Computed values

W on In's site near the interface of amorphous HfO2 on amorphous In3GaZn2O8, 0.7 Å into the amorphous In3GaZn2O8 from interface 2, at a site bonded to 6 O by HISS (remark: one site in one model; shallow levels aren't counted; includes a wider rearrangement of the stack) => lowest-formation-energy charge state across the whole amorphous In3GaZn2O8 band gap 3 e